Task: estimate the hybrid DFT (HSE06) result for hexagonal InB<sub>2</sub> (space group P6/mmm, hexagonal).
Answer: average volume per atom 12 Å3/atom

Q: What does HSE12s+SOC give for CdHgSeS (space group R3m) (1 + 1 superlattice)?
A: The average volume per atom is 22 Å3/atom.

Task: estimate the DFT (r2SCAN) result for AgFeCl3I (space group P1).
Answer: average volume per atom 31 Å3/atom

Task: estimate the MACE-MPA-0 (machine-learned potential) result for orthorhombic ZrCu<sub>2</sub>Ag<sub>3</sub> (space group Imm2, orthorhombic).
Answer: average volume per atom 17 Å3/atom